Simulation summary

| Crystal | Space group | Case | Method | Remark | Result |
|---|---|---|---|---|---|
| Co₃Ag₃Mo₂ | Amm2, orthorhombic | on the lattice of Mo2Ru3Co3 | TM | - | calculated band gap 0.00 eV |
| Ni₂PdCu₃Fe₆ | P4/mmm, tetragonal | - | SevenNet-0 (machine-learned potential) | - | lowest zone-centre optic mode frequency (negative when imaginary) 44.67 cm^-1 |
| HfTiAu2 | C2/m | +2.4% uniaxial strain along [100] | PET-OMat-S (machine-learned potential) | - | average volume per atom 18.5 A^3/atom |
| Ag₅ZrMg₄ | P4/mmm, tetragonal | - | DFT-r2SCAN | - | real part of the complex refractive index at 193 nm 0.847; k at 193 nm 1.498 |
| Pt₃Co₃ReMn₂V₃ | P-1, triclinic | +0.75% biaxial strain in the (100) plane | DFT-PBEsol | doubtful | average volume per atom 12.6 A^3/atom |
| In2Al2NP3 | P3m1 | - | GFN1-xTB (tight binding) | doubtful: the cell is unstable against strain in DFT | c44 11.51 GPa; Poisson's ratio νH in the Hill approximation 0.377; Vickers hardness HV from an empirical formula 2.803 GPa; longitudinal sound speed in the polycrystalline material 5.018 km/s; shear sound speed (polycrystalline) 2.232 km/s; Debye temperature derived from elastic moduli 268.6 K |
| CS₂ | Cmce, orthorhombic | at 2 GPa | DFT (LDA) | - | average volume per atom 19.0 A^3/atom |
| VRu3 | P63/mmc | +1.8% shear strain between [0001] and [11-20] | DFT-PBEsol | - | near-Fermi-level density of states (DOS, window half-width ≈ 0.2 eV) 1.354 states/eV per atom; total energy per atom referenced to zero strain 1.603 meV/atom; shear stress τ 2.220 GPa |